[PBE] high quartz (silica), +2.4% (0001) biaxial strain (remark: doubtful: the differences between the cells may be largely numerical noise or rounding): electron effective mass = 0.52 m_e [observed: SiO2 (amorphous): electron mass 0.5 m_e (film, tunnelling effective mass, thermally grown thin oxide, Fowler-Nordheim tunnelling)]
[PBE] K₃S₂O (space group P3, trigonal): electron effective mass = 0.48 m_e
[rev-vdW-DF2] PbGe₃Se₄ (space group Pm, monoclinic), +3% biaxial strain parallel to (001), zero out-of-plane strain: electron effective mass = 0.31 m_e
[PBEsol] HfMoTiO6 (space group P3m1) (remark: doubtful: the gap is so narrow that the bands may be inverted): electron effective mass = 1.11 m_e
[PBE] Mg₂Sn₂SiO₈ (space group C2/m, monoclinic): electron effective mass = 0.32 m_e
[PBEsol] Al₄PAsSb₂ (space group Cm, monoclinic), cell parameters taken from Ga₄PAsSb₂: electron effective mass = 0.33 m_e
[revPBE] hafnium titanate (HfTiO₄) (space group Pc, monoclinic): electron effective mass = 2.06 m_e
[rev-vdW-DF2] Ge₄S₂SeTe (space group Pm, monoclinic), +2% (001) biaxial strain: electron effective mass = 0.26 m_e
[revPBE+D3(BJ)] rock-salt lithium chloride (space group Fm3̄m, cubic), at 6 gigapascals: electron effective mass = 0.41 m_e
[PBE] Al₂PAs (space group Pm, monoclinic): electron effective mass = 0.32 m_e
[PBEsol] SrPbZrSnO₆ (space group I4̄, tetragonal): electron effective mass = 0.42 m_e
[PBEsol] B1 strontium sulfide, uniaxially strained by +1% along [001] (remark: doubtful): electron effective mass = 0.40 m_e